- SiTeS [C2]: BEEF-vdW (remark: doubtful: the cell and its end members may not have kept one structure) ΔH_mix relative to SiS₂ (Ibam) and SiTe₂ (Ibam) 27.24 meV/atom